Calculated properties

With DFT-r2SCAN, we obtain for vacancy-mediated Cl diffusion on the O sublattice in BeO [P63mc, No. 186] (wurtzite, +1 charge state) (remark: only the highest hops were relaxed with spin polarisation) an energy barrier for migration in at least the [1 2 0] direction of 4.98 eV.
Calculations on migration of the N interstitial in ZrO2 [P21/c, No. 14] (monoclinic, -3 charge state) with DFT-r2SCAN (remark: The forms with the most distant displaced atom had only the larger supercell's lighter search, so a lower path is likelier than usual) yield a migration barrier along [0 0 1] of 1.18 eV, an activation barrier for migration along the (1 0 0) plane (upper bound) of 1.53 eV and a migration barrier ΔE_m in all three dimensions (upper limit) of 2.67 eV.
Calculations on vacancy-mediated S diffusion on the O sublattice in Al2O3 [C2/m, No. 12] (θ-phase, neutral) with DFT-r2SCAN (remark: only the highest hops were relaxed with spin polarisation) yield an energy barrier for migration in at least the [0 1 0] direction of 4.04 eV.
With DFT-HSE06, we obtain for vacancy-mediated F diffusion on the N sublattice in Si2N2O [Cmc21, No. 36] (orthorhombic, +3 charge state) (remark: In r2SCAN the search met a form with two or more host atoms on other elements' sites, 2.5 eV under the path's top; Of the many placings with an O atom on a site of N, only 15 close ones were among the starts; A path along [0 1 0] comes close, and with spin polarisation could be as low, so travel needn't be confined to one direction) a migration barrier along [0 0 1] of 5.25 eV and a maximum saddle-point energy of jumps in which the solute moves of 5.25 eV.
Calculations on migration of the Mg interstitial in MgV2O4 [I41/a, No. 88] (ion charge: 2, path: the easiest) with r2SCAN+U on a learned potential's paths yield an E_m of 0.31 eV.
With DFT-r2SCAN, we obtain for migration of the W interstitial in HfO2 [P21/c, No. 14] (monoclinic, +2 charge state) (remark: only the highest hops were relaxed with spin polarisation; At the saddle of hop 4 the triplet is lower still, by 0.07 eV, so the defect may change its spin there; If the spin changes on the way, to 2 unpaired electrons, the barrier in r2SCAN could be as low as 2.65 eV) an energy barrier for migration in at least the [1 0 1] direction of 2.92 eV.
Calculations on migration of the Fe interstitial in ferrocolumbite (FeNb2O6) (ion charge: 2, path: the easiest) with r2SCAN+U on a learned potential's paths yield an E_m of 1.01 eV.
With DFT-HSE06, we obtain for migration of the In interstitial in TiO2 [P42/mnm, No. 136] (rutile, +3 charge state) (remark: In r2SCAN a form with the displaced host atom further from the guest, or the host further rearranged, lies up to 0.5 eV below the lowest compact form; The two barriers count from different forms, which explains most of their difference) a migration barrier for 3D diffusion of 1.65 eV.